{"compound": "BeSnAsP", "space_group": "Cc", "system": "pair: As P", "method": "PET-MAD, in a cluster expansion on structures that the potential relaxed and DFT didn't", "disordering temperature by a learned potential's cluster expansion [K]": 80, "temperature of full disorder by a learned potential's cluster expansion [K]": 80, "share of antisites at 1000 K by a learned potential's cluster expansion [%]": 50, "ordering energy by a learned potential's cluster expansion [meV per atom]": 3}